{"compound": "SrEu2P2O8", "space_group": "No. 166", "method": "PBEsol", "calculated band gap Eg [eV]": 0.81}
{"compound": "hexagonal zinc sulfide", "method": "PBE", "calculated minimum direct energy gap [eV]": 2.085, "observed": "band gap = 3.91 eV (2H, 2 K, gap at Gamma)"}
{"compound": "cubic potassium hexafluoromanganate(IV)", "system": "on the lattice of Rb2MnF6", "method": "HSE06", "largest single-site spin moment (m_max) [Bohr magnetons]": 2.900}
{"compound": "NiTe", "system": "sheet", "method": "PBEsol", "remark": "doubtful", "vacuum work function [eV]": 4.41}